Computed values

Within RPBE//rev-vdW-DF2, the reaction AlH2(N(CH3)2)* → AlH(N(CH3)2)* + H* on Al/Cu-terminated θ-CuAl2(101) is found to have an Ea from the adsorbed reactant of 0.36 eV and an Ea,app (from the gas-phase reactant) of -0.69 eV. Within optB88-vdW//rev-vdW-DF2, the loss of one H atom from adsorbed CH3C(CH)C(CH2)CH3 to the Al/Ru-terminated RuAl(110) surface, leaving CH3C(CH)C(CH)CH3* and H* (remark: the same calculation in rev-vdW-DF2 missed its lab check) is found to have an Ea from the adsorbed reactant of 0.50 eV.